Al5PSb4 (R3m) (+1.5% biaxial (0001) strain at constant perpendicular cell length) was studied in OFR2, where its directionally averaged hole effective mass (harmonic mean) equals 0.209 m_e. Within PBEsol, SrPb5Se6 (C2/m) (remark: doubtful) is found to have a directionally averaged hole effective mass (harmonic mean) of 0.323 m_e. Within PBEsol, SrLaScO4 (I4mm) (remark: doubtful: two programs disagree under PBEsol) is found to have a directionally averaged hole effective mass (harmonic mean) of 1.707 m_e. C17H15PO4 (P1) was studied in r2SCAN+D3(BJ)-ATM (remark: doubtful: the cell isn't fully relaxed), where its directionally averaged hole effective mass (harmonic mean) equals 3.334 m_e. C6H18N8O6S2 (P-1) was studied in r2SCAN+D3(BJ) (remark: doubtful: the cell isn't fully relaxed), where its directionally averaged hole effective mass (harmonic mean) equals 7.048 m_e. Within r2SCAN, CuCNTe (P63mc) is found to have a directionally averaged hole effective mass (harmonic mean) of 0.378 m_e and a 50th-percentile optical transition energy of 4.865 eV. Within rev-vdW-DF2, HgB2C8N8 (P-3m1) (remark: doubtful) is found to have a directionally averaged hole effective mass (harmonic mean) of 3.728 m_e. Within TASK, KMgBiF6 (P312) (at 3 GPa) (remark: doubtful) is found to have a directionally averaged hole effective mass (harmonic mean) of 5.853 m_e. Rb4O8ICl3 (Imm2) (+2% strain along the [010] axis, no transverse cell relaxation) was studied in r2SCAN, where its directionally averaged hole effective mass (harmonic mean) equals 1.816 m_e, its strain energy per atom equals 0.532 meV/atom and its uniaxial stress (+ tensile, − compressive) equals 0.666 GPa. Within r2SCAN+D3(BJ), C2H6Se2 (P212121) (remark: doubtful) is found to have a directionally averaged hole effective mass (harmonic mean) of 2.664 m_e. Pb4SnS3Se2 (I4/mmm) was studied in N12 (remark: doubtful: the gap is so narrow that the bands may be inverted), where its directionally averaged hole effective mass (harmonic mean) equals 0.134 m_e. NaNCO (Cm) (constrained to the AgNCO lattice) was studied in LDA (remark: doubtful), where its directionally averaged hole effective mass (harmonic mean) equals 3.643 m_e. CdHgS2 (Pna21) (under biaxial strain of +1.5% in the (001) plane) was studied in PBEsol (remark: doubtful: the gap is so narrow that the bands may be inverted), where its directionally averaged hole effective mass (harmonic mean) equals 0.116 m_e. C4H16B5NO11 (P1) (+1.5% biaxial (001) strain at constant perpendicular cell length) was studied in HSE12 (remark: doubtful), where its directionally averaged hole effective mass (harmonic mean) equals 8.471 m_e. CoPTe (P213) was studied in r2SCAN, where its directionally averaged hole effective mass (harmonic mean) equals 0.335 m_e, its Voigt–Reuss–Hill shear modulus equals 105.4 GPa, its isotropic Young's modulus in the Voigt–Reuss–Hill (VRH) scheme equals 242.7 GPa, its elastic stiffness coefficient c44 equals 88.71 GPa and its shear sound speed (polycrystalline) equals 3.801 km s⁻¹. Within vdW-DF-C09, LaBi2O4Cl (P4/mmm) (under biaxial strain of +1% in the (001) plane) is found to have a directionally averaged hole effective mass (harmonic mean) of 1.066 m_e. MgCdZn2O4 (R3m) (under biaxial strain of +2% in the (11-20) plane) was studied in PBEsol (remark: doubtful: the gap is so narrow that the bands may be inverted), where its directionally averaged hole effective mass (harmonic mean) equals 0.372 m_e. C7H3IN4 (P21) was studied in GLLB-SC, where its directionally averaged hole effective mass (harmonic mean) equals 2.279 m_e. Within GLLB-SC, C6H4ClNO2 (P1) (under 2 GPa) is found to have a directionally averaged hole effective mass (harmonic mean) of 3.684 m_e. Within r2SCAN, BeHg3S4 (P-43m) (+1.2% biaxial strain in the (001) plane) (remark: doubtful) is found to have a directionally averaged hole effective mass (harmonic mean) of 0.884 m_e. Within rSCAN, MgAg2SnS4 (P-42m) is found to have a directionally averaged hole effective mass (harmonic mean) of 0.499 m_e. Within PBEsol+D3(BJ), Na2CdCl4 (C2/m) (remark: doubtful) is found to have a directionally averaged hole effective mass (harmonic mean) of 0.961 m_e. Within GAM, Ba4Zr3O10 (I4/mmm) (under 12 GPa) (remark: doubtful) is found to have a directionally averaged hole effective mass (harmonic mean) of 1.637 m_e. Li4UO5 (I4/m) was studied in SOGGA11 (remark: doubtful), where its directionally averaged hole effective mass (harmonic mean) equals 1.856 m_e. CsKTeSe (P3m1) (-1.2% uniaxial strain along [11-20]) was studied in PBEsol, where its directionally averaged hole effective mass (harmonic mean) equals 1.503 m_e, its strain energy per atom equals 0.338 meV/atom and its uniaxial stress (+ tensile, − compressive) equals -0.186 GPa. Within vdW-DF-C09, BiAlO3 (R3c) (constrained to the BiFeO3 lattice) is found to have a directionally averaged hole effective mass (harmonic mean) of 2.304 m_e. Ca4SnGeS6 (C2/m) was studied in revTPSS, where its directionally averaged hole effective mass (harmonic mean) equals 0.386 m_e. monoclinic AlNbO4 (sheared by +4.5% between the [100] and [010] axes) was studied in r2SCAN (remark: doubtful), where its directionally averaged hole effective mass (harmonic mean) equals 2.943 m_e. CsAu (Pm-3m) was studied in rev-vdW-DF2, where its directionally averaged hole effective mass (harmonic mean) equals 0.182 m_e. Within PBEsol, LuLiSSe (C2/m) (remark: doubtful) is found to have a directionally averaged hole effective mass (harmonic mean) of 0.445 m_e. Within PBEsol, MgSn4S5 (I4/m) is found to have a directionally averaged hole effective mass (harmonic mean) of 0.235 m_e. LiO (Cmce) was studied in PBEsol, where its directionally averaged hole effective mass (harmonic mean) equals 1.878 m_e.